Calculations on CdHg₅O₆ (P-1) with r²SCAN+D3(BJ) yield a mean separation ⟨d⟩ between cadmium and its 2 closest neighbors of 2.216 Å.